Compound & Space group & Method & Elastic shear modulus [GPa] & Elastic modulus [GPa] \\
\hline
KLiS & P4/nmm & r²SCAN+rVV10 & 19 & 49 \\